Calculated properties

HCl-modified H:Si0.5Ge0.5(100)-(2×1) (4.9 added HCl/nm², originally one H per dimer atom), recoil ejection of SiCl3 from the surface, 1.22 nm² cell, 0 K, one simulation of a 3.918 eV kick along the outward normal to the whole SiCl3 unit, which is anchored by 1 Si-Ge bond and whose Si sits 1.18 Å below the top atom; r2SCAN molecular dynamics; local moment μ(SiCl3) (within atomic spheres, t = 22.79 fs): 0.00 μB; local moment μ(SiCl3) (within atomic spheres, t = 46.99 fs): 0.00 μB; local moment μ(SiCl3) (within atomic spheres, t = 77.79 fs): 0.00 μB; local moment μ(SiCl3) (within atomic spheres, t = 121.79 fs): 0.00 μB; local moment μ(SiCl3) (within atomic spheres, t = 200.99 fs): 0.46 μB
(100) silicon substrate, originally bare with buckled dimers in a p(2×2) pattern, that has taken up 6.8 × 10¹⁴ HCl/cm², recoil ejection of SiCl3 from the surface, recoil: 4.343 eV to whole SiCl3, direction: outward normal, surface attachment: 1 Si-Si bond, depth of group's Si below highest atom: 1.03 Å, cell: 1.18 nm², temperature: 0 K, one trajectory; r2SCAN molecular dynamics; local moment μ(SiCl3) (within atomic spheres, t = 22.79 fs): 0.00 μB; local moment μ(SiCl3) (within atomic spheres, t = 44.79 fs): 0.00 μB; local moment μ(SiCl3) (within atomic spheres, t = 73.39 fs): 0.00 μB; local moment μ(SiCl3) (within atomic spheres, t = 112.99 fs): 0.00 μB; local moment μ(SiCl3) (within atomic spheres, t = 200.99 fs): 0.52 μB